monoclinic HfPtS₄ (space group P2/m) was studied in PBE+D3(BJ), where its CBM effective mass equals 0.43 m₀.
tetragonal PbSrZr₂O₆ (space group P4/mmm) (at the lattice parameters of BaSrZr₂O₆) was studied in SCAN, where its CBM effective mass equals 0.83 m₀.
PbCdS2 (space group P3m1) was studied in PBE, where its CBM effective mass equals 0.42 m₀.
Within PBEsol, cubic potassium trifluorostannate(II) (space group Pm3̄m) (remark: doubtful) is found to have a CBM effective mass of 0.39 m₀.
WMo3S8 (space group Imm2) (+2% biaxial strain in the (010) plane) was studied in PBE+D3(BJ), where its CBM effective mass equals 0.63 m₀.
Within LDA, rhombohedral Y₃ScO₆ (space group R3) (+1% (101̄0) biaxial strain) (remark: doubtful) is found to have a CBM effective mass of 0.68 m₀.
Within PBE, Lu3CuS3Te2 (space group P-62m) (-1.5% biaxial strain in the (10-10) plane) is found to have a CBM effective mass of 0.53 m₀.
Within PBE, Ge2InSbTe5 (space group Cm) (+1.5% biaxial strain in the (100) plane) (remark: doubtful: the gap is so narrow that the bands may be inverted) is found to have a CBM effective mass of 0.35 m₀.